Simulation summary

Task: estimate the DD-PBE0 on HSE06 geometries result for Ir in an interstitial position (Ir_i) in c-Si (charge 0, spin 1/2, about Cs symmetry, nucleus: Si with 4 Si at 2.36 to 2.37 Å, 5.95 Å from the atom with the most spin, mean of 2 alike).
Answer: net spin within the atom's Voronoi cell 0.015 electrons